First-principles data

In(acac)3 adsorbed on bare Cu(111), coverage 0.67 per nm², intact by r2SCAN+rVV10 (remark: partly dissociated, with a bond stretched by over 18%; at best metastable, as a reacted form is lower in r2SCAN+rVV10) => shortest bond from adsorbate In to surface Cu 2.65 Å, shortest bond from adsorbate C to surface Cu 2.41 Å, shortest bond from adsorbate O to surface Cu 2.05 Å, largest change in In-O bond length on adsorption 1.204 Å, largest change in C–C bond distance upon adsorption 0.030 Å, largest change in C-O bond length on adsorption 0.019 Å